Compound	Space group	System	Theory	Bader charge of the Er atom (defect charge 0) [e]
yttrium aluminum nitride YAl3N4	Cm	Er_Al defect, ordered-alloy cell, site 2a, N coordination number 4, mean interatomic distance to these N atoms 1.96 Å	DFT-r2SCAN	1.90
ordered Ga0.75Al0.25P	P-43m	Er_Ga defect, chemically ordered alloy	DFT-r2SCAN	1.74